trigonal magnesium germanium nitride(11-20) surface (No. 156), d_slab = 8.1 Å
functional: r2SCAN+D3(BJ)
VBM depth below vacuum: 5.0 eV

In2GaAlAs4 (Pm)
functional: LDA
remark: doubtful: so small a gap may close between the k-points
calculated Eg: 0.1 eV

rhombohedral Al3 As2 Ga2 P3(11-20) surface (No. 160), d_slab = 4.0 Å
functional: PBE
conduction band minimum below the vacuum level: 3.7 eV

tetragonal zirconium oxysulfide, neutral Zr vacancy, 48 atoms per supercell, pure elements as reference
functional: r²SCAN
ΔEf: 11.1 eV